Tricarbonyl(trimethylenemethane)ruthenium adsorbed on a full inhibitor layer of (dimethylamino)trimethylsilane (bound by SiMe3(NMe2) + H* → SiC3H9* + C2H7N; 3.0 per nm²), less one molecule per cell, on hydroxylated monoclinic ZrO2(-111), with 4.5 bridging OH per nm² (1.33 nm² cell, gas at 10 Pa) was studied in transition-state theory on rev-vdW-DF2//r2SCAN+rVV10 (remark: not checked against measurements; with estimated vibrations), where its log10 of the equilibrium fractional coverage by the intact molecule, ignoring reactions (250 °C) equals -7.0.
Benzoic acid adsorbed on methylated amorphous SiO2 with 2.8 Si-CH3/nm² and 1.4 OH/nm² (model of SiOCH) (10 Pa gas pressure, 1.45 nm² cell) was studied in transition-state theory on ωB97M-V//r2SCAN+rVV10 (remark: not checked against measurements; one patch of a glass that a learned potential made; the slab may have a lower form), where its log10 of the equilibrium fractional coverage by the intact molecule, ignoring reactions (250 °C) equals -5.9.
Within transition-state theory on HSE06-D3(BJ)//r2SCAN+rVV10, MoCl5 adsorbed on a full inhibitor layer of aniline (bound by aniline + OH* → C6H6N* + H2O; 2.7 per nm²), less one molecule per cell, on amorphous TiO2 with 4.1 OH per nm² (1.46 nm² cell, gas at 10 Pa) (remark: not checked against measurements; one patch of a glass that a learned potential made; with estimated vibrations) is found to have a log10 of the equilibrium fractional coverage by the intact molecule, ignoring reactions (400 °C) of -0.3.
MoO2Cl2 adsorbed on a full inhibitor layer of pivalic acid (bound by tBuCOOH → C5H9O* + O* + ½ H2; 2.6 per nm²) on Mo(110) (clean surface) (10 Pa gas pressure, 1.54 nm² cell) was studied in transition-state theory on optB88-vdW//r2SCAN+rVV10 (remark: not checked against measurements; it binds more strongly between the inhibitors; with estimated vibrations), where its log10 of the equilibrium fractional coverage by the intact molecule, ignoring reactions (400 °C) equals -9.4.
(cyclopentadienyl)tris(dimethylamido)hafnium adsorbed on a full inhibitor layer of diethyl sulfide (bound by Et2S → C2H5S* + C2H5*; 2.5 per nm²), less one molecule per cell, on Ru(0001) (clean surface) (10 Pa gas pressure, 1.57 nm² cell) was studied in transition-state theory on optB88-vdW//r2SCAN+rVV10 (remark: not checked against measurements; with estimated vibrations), where its log10 of the equilibrium fractional coverage by the intact molecule, ignoring reactions (250 °C) equals -2.9.
Within transition-state theory on optB88-vdW//r2SCAN+rVV10, MoOCl4 adsorbed on a full inhibitor layer of acetic acid (bound by AcOH → C2H3O2* + ½ H2; 7.4 per nm²), less one molecule per cell, on W(110) (clean surface) (10 Pa gas pressure, 1.48 nm² cell) (remark: not checked against measurements; each molecule is taken to wait as the bound ion; the adsorbed precursor is ionized, so this holds only at about one per cell; with estimated vibrations) is found to have a log10 of the equilibrium fractional coverage by the intact molecule, ignoring reactions (400 °C) of 0.0.
Bis(ethylcyclopentadienyl)ruthenium adsorbed on a full inhibitor layer of butanethiol (bound by BuSH + OH* → C4H9S* + H2O; 5.6 per nm²), less one molecule per cell, on Cu2O(100) with 5.6 bridging OH/nm² (model of native copper oxide) (10 Pa gas pressure, 1.43 nm² cell) was studied in transition-state theory on rev-vdW-DF2//r2SCAN+rVV10 (remark: not checked against measurements; with estimated vibrations), where its log10 of the equilibrium fractional coverage by the intact molecule, ignoring reactions (250 °C) equals -9.3.
SiHCl3 adsorbed on amorphous Al2O3 with 7.2 OH/nm² (10 Pa gas pressure, 1.11 nm² cell) was studied in transition-state theory on rev-vdW-DF2//r2SCAN+rVV10 (remark: not checked against measurements; includes a surface proton's move; one patch of a glass that a learned potential made; the slab has a lower form), where its log10 of the equilibrium fractional coverage by the intact molecule, ignoring reactions (250 °C) equals -6.4.
Tetrakis(dimethylamido)hafnium adsorbed on a full inhibitor layer of benzotriazole (bound by benzotriazole + NH2* → C6H4N3* + NH3; 3.4 per nm²) on amorphous Si3N4 with 4.3 NH2 and 4.3 NH per 100 Å² of surface (10 Pa gas pressure, 1.16 nm² cell) was studied in transition-state theory on rev-vdW-DF2//r2SCAN+rVV10 (remark: not checked against measurements; one patch of a glass that a learned potential made; the slab has a lower form; with estimated vibrations), where its log10 of the equilibrium fractional coverage by the intact molecule, ignoring reactions (250 °C) equals -10.2.
Within transition-state theory on optB88-vdW//r2SCAN+rVV10, tricarbonyl(trimethylenemethane)ruthenium adsorbed on a full inhibitor layer of butanethiol (bound by BuSH + OH* → C4H9S* + H2O; 3.1 per nm²), less one molecule per cell, on amorphous Ta2O5 with 4.7 OH/nm² (10 Pa gas pressure, 1.27 nm² cell) (remark: not checked against measurements; one patch of a glass that a learned potential made; the slab has a lower form; with estimated vibrations) is found to have a log10 of the equilibrium fractional coverage by the intact molecule, ignoring reactions (250 °C) of -2.4.
Tricarbonyl(2,3-dimethylbutadiene)ruthenium adsorbed on a full inhibitor layer of acetylacetone (enol) (bound by Hacac → C5H7O2* + ½ H2; 3.4 per nm²) on clean (100)-oriented TiN surface (10 Pa gas pressure, 1.78 nm² cell) was studied in transition-state theory on r2SCAN+rVV10 (remark: not checked against measurements; its electronic state is in doubt; with estimated vibrations), where its log10 of the equilibrium fractional coverage by the intact molecule, ignoring reactions (250 °C) equals -10.5.
Bis(ethylcyclopentadienyl)ruthenium adsorbed on a full inhibitor layer of (dimethylamino)trimethylsilane (bound by SiMe3(NMe2) + H* → SiC3H9* + C2H7N; 2.5 per nm²), less one molecule per cell, on amorphous HfO2 with 6.7 OH/nm² (10 Pa gas pressure, 1.19 nm² cell) was studied in transition-state theory on r2SCAN+rVV10 (remark: not checked against measurements; one patch of a glass that a learned potential made; with estimated vibrations), where its log10 of the equilibrium fractional coverage by the intact molecule, ignoring reactions (250 °C) equals -5.1.
1,3-dimethylimidazol-2-ylidene adsorbed on Cu(111) (clean surface) (10 Pa gas pressure, 0.88 nm² cell) was studied in transition-state theory on r2SCAN+rVV10, where its log10 of the equilibrium fractional coverage by the intact molecule, ignoring reactions (250 °C) equals 0.0.
MoCl5 adsorbed on a full inhibitor layer of aniline (bound by aniline + OH* → C6H6N* + H2O; 2.7 per nm²), less one molecule per cell, on amorphous MoO3 slab with a surface OH density of 4.1 per nm², modeling the native oxide on molybdenum (10 Pa gas pressure, 1.46 nm² cell) was studied in transition-state theory on rev-vdW-DF2//r2SCAN+rVV10 (remark: not checked against measurements; one patch of a glass that a learned potential made; with estimated vibrations), where its log10 of the equilibrium fractional coverage by the intact molecule, ignoring reactions (400 °C) equals -2.0.
SiCl4 adsorbed on Cl-capped silicon (100)-(2×1) surface, one Cl on each atom of the dimers (10 Pa gas pressure, 1.18 nm² cell) was studied in transition-state theory on optB88-vdW//r2SCAN+rVV10 (remark: not checked against measurements), where its log10 of the equilibrium fractional coverage by the intact molecule, ignoring reactions (250 °C) equals -8.7.
Bis(dimethylamino)dimethylsilane adsorbed on Pt(111) (clean surface) (10 Pa gas pressure, 1.07 nm² cell) was studied in transition-state theory on rev-vdW-DF2//r2SCAN+rVV10 (remark: this method missed its lab check on desorption; its electronic state is in doubt), where its log10 of the equilibrium fractional coverage by the intact molecule, ignoring reactions (250 °C) equals -2.1.
Within transition-state theory on r2SCAN+rVV10, aniline adsorbed on Ta(110) (clean surface) (10 Pa gas pressure, 1.23 nm² cell) is found to have a log10 of the equilibrium fractional coverage by the intact molecule, ignoring reactions (250 °C) of 0.0.
Within transition-state theory on r2SCAN+rVV10, HfCl4 adsorbed on Co(0001) (clean surface) (10 Pa gas pressure, 0.84 nm² cell) is found to have a log10 of the equilibrium fractional coverage by the intact molecule, ignoring reactions (250 °C) of 0.0.
Within transition-state theory on r2SCAN+rVV10, MoOCl4 adsorbed on native-oxide model for ruthenium consisting of a disordered RuO2 layer on Ru(0001) with 3.8 OH per square nanometre (10 Pa gas pressure, 1.57 nm² cell) (remark: not checked against measurements; includes a rearrangement of the surface; its electronic state is in doubt; one patch of a glass that a learned potential made; with estimated vibrations) is found to have a log10 of the equilibrium fractional coverage by the intact molecule, ignoring reactions (250 °C) of 0.0.
Within transition-state theory on HSE06-D3(BJ)//r2SCAN+rVV10, AsH3 adsorbed on (2×1)-reconstructed Si0.5Ge0.5(100) with each dimer atom capped by one Cl (10 Pa gas pressure, 1.22 nm² cell) (remark: not checked against measurements; one random arrangement of the alloy) is found to have a log10 of the equilibrium fractional coverage by the intact molecule, ignoring reactions (250 °C) of -8.4.